First-principles data

At the r2SCAN+rVV10 level, RbK2OI in #123 shows a m*_DOS (electrons) of 0.35 m0, a conduction band effective density of states N_c at 300 K of 5.2e+18 cm⁻³, an energy separation to the next conduction band of 0.62 eV, a m_h* of 1.4 m0, a m*_DOS,h of 2.7 m0 and a N_V (300 K) of 1.1e+20 cm⁻³. According to r2SCAN+rVV10, RbSeS4 in P-1 has a m*_DOS (electrons) of 3.1 m0, a conduction band effective density of states N_c at 300 K of 1.4e+20 cm⁻³, an energy separation to the next conduction band of 0.34 eV, a m_h* of 1.7 m0, a m*_DOS,h of 1.8 m0 and a N_V (300 K) of 6.3e+19 cm⁻³. At the DFT (r2SCAN) level, Na3PdGa3O8 in #166 shows a m*_DOS (electrons) of 2.2 m0, a conduction band effective density of states N_c at 300 K of 8.1e+19 cm⁻³, an energy separation to the next conduction band of 0.74 eV, a m_h* of 2.7 m0, a m*_DOS,h of 8.0 m0 and a N_V (300 K) of 5.7e+20 cm⁻³. According to r2SCAN+U+rVV10, KMnBr3 in #62 has a m*_DOS (electrons) of 2.4 m0, a conduction band effective density of states N_c at 300 K of 9.6e+19 cm⁻³, a CB1–CB2 separation within the CBM spin channel of 0.12 eV, a m_h* of 4.2 m0, a m*_DOS,h of 3.9 m0 and a N_V (300 K) of 1.9e+20 cm⁻³. At the r2SCAN+U level, Sr4CoRe2O12 in R-3m shows a m*_DOS (electrons) of 2.7 m0, a conduction band effective density of states N_c at 300 K of 1.1e+20 cm⁻³, a CB1–CB2 separation within the CBM spin channel of 0.02 eV, a m_h* of 6.3 m0, a m*_DOS,h of 7.5 m0 and a N_V (300 K) of 5.1e+20 cm⁻³. At the r2SCAN+rVV10 level, Ba6Rh2AsI3 in #12 shows a m*_DOS (electrons) of 2.8 m0, a conduction band effective density of states N_c at 300 K of 1.1e+20 cm⁻³, an energy separation to the next conduction band of 0.35 eV, a m_h* of 3.5 m0, a m*_DOS,h of 4.7 m0 and a N_V (300 K) of 2.6e+20 cm⁻³. At the r2SCAN+rVV10 level, SiI3 in R-3 shows a m*_DOS (electrons) of 3.9 m0, a conduction band effective density of states N_c at 300 K of 1.9e+20 cm⁻³, an energy separation to the next conduction band of 0.33 eV, a m_h* of 2.0 m0, a m*_DOS,h of 4.2 m0 and a N_V (300 K) of 2.2e+20 cm⁻³. At the DFT (r2SCAN) level, half-Heusler TiPdSn shows a m*_DOS (electrons) of 2.2 m0, a conduction band effective density of states N_c at 300 K of 8.5e+19 cm⁻³, an energy separation to the next conduction band of 0.26 eV, a m_h* of 1.2 m0, a m*_DOS,h of 4.1 m0 and a N_V (300 K) of 2.1e+20 cm⁻³. According to DFT (r2SCAN), Tl3Tm2ScS6 in C2/m has a m*_DOS (electrons) of 1.5 m0, a conduction band effective density of states N_c at 300 K of 4.8e+19 cm⁻³, an energy separation to the next conduction band of 0.30 eV, a m_h* of 0.37 m0, a m*_DOS,h of 0.45 m0 and a N_V (300 K) of 7.6e+18 cm⁻³. At the DFT (r2SCAN) level, K2BaS12O12 in #13 shows a m*_DOS (electrons) of 9.1 m0, a conduction band effective density of states N_c at 300 K of 6.9e+20 cm⁻³, an energy separation to the next conduction band of 0.02 eV, a m_h* of 10 m0, a m*_DOS,h of 10 m0 and a N_V (300 K) of 8.1e+20 cm⁻³. According to DFT (r2SCAN), Na2AmAtO6 in #148 has a m*_DOS (electrons) of 3.3 m0, a conduction band effective density of states N_c at 300 K of 1.5e+20 cm⁻³, a CB1–CB2 separation within the CBM spin channel of 0.13 eV, a m_h* of 7.7 m0, a m*_DOS,h of 10 m0 and a N_V (300 K) of 8.1e+20 cm⁻³. At the r2SCAN+U level, ThV2O6 in #12 shows a m*_DOS (electrons) of 6.2 m0, a conduction band effective density of states N_c at 300 K of 3.8e+20 cm⁻³, a CB1–CB2 separation within the CBM spin channel of 0.05 eV, a separation between the spin-up and spin-down conduction band minima of 0.75 eV, a m_h* of 2.5 m0 and a m*_DOS,h of 1.4 m0. At the DFT (r2SCAN) level, Zn3Al2SeS5 in #146 shows a m*_DOS (electrons) of 0.24 m0, a conduction band effective density of states N_c at 300 K of 2.9e+18 cm⁻³, an energy separation to the next conduction band of 0.82 eV, a m_h* of 1.4 m0, a m*_DOS,h of 4.1 m0 and a N_V (300 K) of 2.1e+20 cm⁻³. At the DFT (r2SCAN) level, ZnGa2Se4 in #111 shows a m*_DOS (electrons) of 0.17 m0, a conduction band effective density of states N_c at 300 K of 1.7e+18 cm⁻³, an energy separation to the next conduction band of 0.65 eV, a m_h* of 0.72 m0, a m*_DOS,h of 3.0 m0 and a N_V (300 K) of 1.3e+20 cm⁻³. According to r2SCAN+rVV10, Sb2O3 in #12 has a m*_DOS (electrons) of 2.7 m0, a conduction band effective density of states N_c at 300 K of 1.1e+20 cm⁻³, an energy separation to the next conduction band of 0.54 eV, a m_h* of 1.0 m0, a m*_DOS,h of 3.2 m0 and a N_V (300 K) of 1.4e+20 cm⁻³. According to r2SCAN+rVV10, C16H18ClN3O in #2 has a m*_DOS (electrons) of 5.5 m0, a conduction band effective density of states N_c at 300 K of 3.2e+20 cm⁻³, an energy separation to the next conduction band of 0.04 eV, a m_h* of 4.2 m0, a m*_DOS,h of 5.2 m0 and a N_V (300 K) of 3e+20 cm⁻³. According to DFT (r2SCAN), La3BS6 in #36 has a m*_DOS (electrons) of 2.1 m0, a conduction band effective density of states N_c at 300 K of 7.4e+19 cm⁻³, an energy separation to the next conduction band of 0.23 eV, a m_h* of 1.0 m0, a m*_DOS,h of 1.6 m0 and a N_V (300 K) of 5.3e+19 cm⁻³. According to r2SCAN+rVV10, Ca2PbCdCl8 in #10 has a m*_DOS (electrons) of 3.0 m0, a conduction band effective density of states N_c at 300 K of 1.3e+20 cm⁻³, an energy separation to the next conduction band of 0.11 eV, a m_h* of 1.3 m0, a m*_DOS,h of 1.7 m0 and a N_V (300 K) of 5.4e+19 cm⁻³. According to r2SCAN+rVV10, C12H10Cl3NO3S in #11 has a m*_DOS (electrons) of 7.7 m0, a conduction band effective density of states N_c at 300 K of 5.3e+20 cm⁻³, an energy separation to the next conduction band of 0.02 eV, a m_h* of 4.1 m0, a m*_DOS,h of 4.5 m0 and a N_V (300 K) of 2.4e+20 cm⁻³. According to DFT (r2SCAN), CmP5 in #11 has a m*_DOS (electrons) of 1.1 m0, a conduction band effective density of states N_c at 300 K of 2.9e+19 cm⁻³, a CB1–CB2 separation within the CBM spin channel of 0.63 eV, a m_h* of 0.99 m0, a m*_DOS,h of 1.6 m0 and a N_V (300 K) of 4.9e+19 cm⁻³. At the r2SCAN+U level, fluorite-type MnF2 shows a m*_DOS (electrons) of 0.49 m0, a conduction band effective density of states N_c at 300 K of 8.5e+18 cm⁻³, a CB1–CB2 separation within the CBM spin channel of 1.52 eV, a m_h* of 7.0 m0, a m*_DOS,h of 6.5 m0 and a N_V (300 K) of 4.2e+20 cm⁻³. According to r2SCAN+rVV10, NH4In(HPO3)2 in #186 has a m*_DOS (electrons) of 0.75 m0, a conduction band effective density of states N_c at 300 K of 1.6e+19 cm⁻³, an energy separation to the next conduction band of 0.03 eV, a m_h* of 2.4 m0, a m*_DOS,h of 4.3 m0 and a N_V (300 K) of 2.3e+20 cm⁻³. At the r2SCAN+U level, CrVO3 in R-3 shows a m*_DOS (electrons) of 6.3 m0, a conduction band effective density of states N_c at 300 K of 4e+20 cm⁻³, a CB1–CB2 separation within the CBM spin channel of 0.22 eV, a m_h* of 20 m0, a m*_DOS,h of 20 m0 and a N_V (300 K) of 2.2e+21 cm⁻³. According to r2SCAN+rVV10, Eu2SeI2 in R-3m has a m*_DOS (electrons) of 1.6 m0, a conduction band effective density of states N_c at 300 K of 5e+19 cm⁻³, a CB1–CB2 separation within the CBM spin channel of 1.74 eV, a separation between the spin-up and spin-down conduction band minima of 0.53 eV, a m_h* of 6.0 m0 and a m*_DOS,h of 5.6 m0.